DFT results

| formula | system | method | remark | net s spin on the atom (in its PAW sphere) [electrons] | net p spin on the atom (in its PAW sphere) [electrons] | net d spin on the atom (in its PAW sphere) [electrons] |
|---|---|---|---|---|---|---|
| low-density a-InGaZnO$_4$ (ρ = 5.24 g/cm³) | Zn atom (neighbours O at 1.91, 1.95 and 2.13 Å; H at 1.68 Å; nearest metal Zn at 2.85 Å; 1.68 Å from the defect) at an O vacancy holding one H (charge 0; as H on metal; the missing O was bonded to 1 In and 2 Zn; nearest metals Zn at 1.6 Å, Zn at 2.0 Å, In at 2.1 Å, Zn at 3.8 Å and In at 4.0 Å) | LAK on r2SCAN geometries | a learned potential made the glass; it may ionize in a larger cell; this form is never the stable one in HSE06 | 0.020 | 0.020 | 0.004 |